* non-crystalline (HfO2)0.55(TiO2)0.45: r²SCAN (remark: a learned potential made the glass) ε(0) 23.2
* non-crystalline Si0.62B0.17Y0.11Al0.1O1.316N0.329: r²SCAN (remark: a learned potential made the glass) ε(0) 6.31
* non-crystalline (ZrO2)0.626(TiO2)0.257(Al2O3)0.117: r²SCAN+rVV10 (remark: a learned potential made the glass) mass density 4.719 g/cc, Young's modulus 125 GPa, avg. CN of cations 5.89, mean bond length 2.033 angstrom, ΔE_form -3.49 eV per atom
* non-crystalline (TiO2)0.942(Ta2O5)0.058: r²SCAN+rVV10 (remark: a learned potential made the glass) mass density 4.495 g/cc, Young's modulus 120 GPa, avg. CN of cations 5.65, mean bond length 1.944 angstrom, ΔE_form -3.25 eV per atom
* non-crystalline Si54N40H6 (2.490 g/cc): r²SCAN+rVV10 (remark: a learned potential made the glass) Young's modulus 166 GPa, mean bond length 1.925 angstrom, ΔE_form -0.637 eV per atom, pressure -4.4 GPa
* non-crystalline (HfO2)0.92(TeO2)0.08: r²SCAN with HSE06's shift (remark: a learned potential made the glass) calculated optical gap E_opt from Tauc extrapolation 4.49 eV, n at 633 nm 2.110
* non-crystalline Ge32Te40Se28: r²SCAN with HSE06's shift (remark: a learned potential made the glass) n at 1550 nm 3.565
* non-crystalline (In2O3)0.555(Ga2O3)0.264(SiO2)0.182: r²SCAN+rVV10 (remark: a learned potential made the glass) mass density 5.927 g/cc, Young's modulus 99.7 GPa, avg. CN of cations 5.14, mean bond length 2.046 angstrom, ΔE_form -1.97 eV per atom